Within RPBE//r²SCAN+rVV10, the reaction O-H* + Pd(acac)2 → O-Pd(acac)* + Hacac (first ligand exchange) on α-cristobalite SiO2(101) with 4.9 single silanols per nm² (1.63 nm² cell) (remark: not checked against measurements) is found to have a binding energy of the reactant to the surface (negative if bound) of 0.16 eV, an E(separated products) − E(separated reactants) of 1.55 eV, a ΔE<sub>rxn</sub> (separated reactants → separated products, best site found) of 1.01 eV, a ΔE<sub>rxn</sub> from separated reactants to products still adsorbed on the surface of 1.00 eV and a volatile by-product desorption energy of 0.55 eV.
Within r²SCAN+rVV10//rev-vdW-DF2, the reaction HCOOH* → COOH* + H* on Rh(211) precovered with 1.7 (MeCp) per nm² (1.78 nm² cell) (remark: the same calculation in rev-vdW-DF2 missed its lab check on clean surfaces' barriers; the layer has a lower arrangement that the search missed; no saddle, as the path falls straight to the products; the slab's lower magnetic state isn't used; the top lies below the separated reactants or products) is found to have a proposed-path barrier height above the adsorbed initial state of -0.02 eV and a maximum energy along the proposed path relative to the separately adsorbed products of 0.83 eV.
Within r²SCAN, interstitial Au in amorphous Mo<sub>2</sub>C (geometry-optimized from the largest cavities, site average) (remark: a learned potential made the glass) is found to have a Bader partial charge of gold at rest, not at the saddle point of -0.84 e, an atomic volume of Au at its relaxed site from Bader analysis of 18.7 Å3, a magnetic moment of Au at rest (not at a saddle point) of 0 Bohr magnetons and a nearest-neighbour distance from Au at its equilibrium position of 2.44 Å.
Within r²SCAN+rVV10//rev-vdW-DF2, the reaction SiH<sub>3</sub>CH<sub>3</sub>* → CH<sub>3</sub>* + SiH<sub>3</sub>* on Ru/Si-terminated CsCl-type RuSi(110) precovered with 14.4 Si per nm² (simulation cell of 0.97 nm² in the surface plane) (remark: the same calculation in rev-vdW-DF2 missed its lab check on clean surfaces' barriers) is found to have an activation energy from the adsorbed reactant of 2.11 eV and a transition-state energy relative to the gas-phase reactant of 1.81 eV.